Simulation summary

triclinic HfNbSeSTe2 (P1, #1) by LDA (remark: doubtful: it includes the strain energy of another functional's geometry) => ΔH_mix relative to HfNbSe2Te2 (Cm) and HfNbS2Te2 (Cm) 2.067 meV atom⁻¹